Computed values

Task: estimate the PBEsol ΔSCF on r2SCAN geometries result for a H interstitial defect adjacent to Na on the Cd site in CdTe (charge 0, atom: Cd with 4 Te at 2.79 to 2.91 Å and 1 Na at 3.28 Å, 3.3 Å from the defect) (remark: such values missed their lab check, which had only other elements).
Answer: Cd 3d core-level shift relative to the perfect crystal 0.00 eV